Computed values

1. HfO$_2$ in P4$_2$/mnm, tetragonal, temperature: 300: Boltzmann equation in PET-MAD, on a structure that the potential relaxed and DFT didn't direction-averaged lattice thermal conductivity at 300 K from the phonon BTE with a machine-learning interatomic potential 25.03 W/mK, MLIP-BTE lattice thermal conductivity κ$_L$ in the best-conducting direction at 300 K 31.18 W/mK, smallest principal value of the MLIP-based BTE lattice thermal conductivity tensor at 300 K 21.96 W/mK, anisotropy factor κ$_{lat}$(max)/κ$_{lat}$(min) at T = 300 K from the BTE with MLIP force constants 1.42, isotopically pure mean κ$_L$ at 300 K (MLIP, BTE) 25.18 W/mK, mean frequency-normalised phonon linewidth at 300 K from MLIP-based Boltzmann transport 1.41 % [experiment: HfO2 (phase not stated): thermal conductivity = 1.73 W/(m K) (ceramic, density 9.0 g/cm3)]
2. HgAl2SiAs4 in P-42m: r²SCAN+rVV10 density ρ 5.21 g cm⁻³, ΔE vs. competing phases 79 meV/atom, cohesive energy (E$_{coh}$) 3.43 eV atom⁻¹
3. IrP$_2$ in Fdd2, orthorhombic, wavelength: 630, thickness: 600, diameter: 10, bias: 0.5, gap: HSE06, bands: semilocal: HSE06, with r²SCAN's spin-orbit correction calculated absorber energy bandgap (E$_g$) in the photodiode 1.09 eV
4. LiTa8Mo4N16 in P4/mmm: r²SCAN+rVV10, from the optical spectrum intraband plasma energy ħω_p 6.42 eV
5. InPCl8 in I-4: r²SCAN+rVV10 volume per atom 29.8 Å³ per atom
6. CrPO$_4$ in Cmmm, orthorhombic: r²SCAN+U largest atomic magnetic moment 2.31 μ_B, volume magnetization μ$_{0M}$ 0.00 T, min(E$_{non}$-FM) − E$_{FM}$ -116 meV per magnetic atom [experiment: CrPO4 (β, CrVO4 type, Cmcm): ordered moment = 2.5 μB (for Cr, neutron diffraction)]
7. BiGa$_2$Ge$_4$SbTe$_{12}$ in P1, triclinic, temperature: 600, bands: hse06, carriers: holes, doping: 19: strained cells' levels (r²SCAN, without spin-orbit coupling) deformation potential constant for holes 1.7 eV
8. LiIn$_2$GaF$_6$ (111) in Fm-3m, cubic: r2SCAN (remark: may be polar) surface energy σ 0.35 J/m2
9. Sr2Pb in Pnma: r2SCAN density ρ 5.35 g cm⁻³, ΔE vs. competing phases 33 meV/atom, cohesive energy (E$_{coh}$) 2.82 eV atom⁻¹
10. Sn$_2$Sb in R-3m, rhombohedral: r²SCAN+rVV10 elastic shear modulus 22 GPa, Young's modulus 56 GPa
11. CaMg4O5 in R-3m: r2SCAN volume per atom 10.1 Å³ per atom
12. AgNbO$_3$ in R-3, rhombohedral: r2SCAN total magnetic moment per atom 0.00 μB/atom